DFT results

crystal & symmetry & case & theory & theoretical E$_{gap}$ [eV] \\
\hline
strontium digermanide (SrGe$_{2}$) & P6/mmm & - & PBE & 0.00 \\
BaAl4 & I4/mmm & at 6 GPa & optB88-vdW & 0.00 \\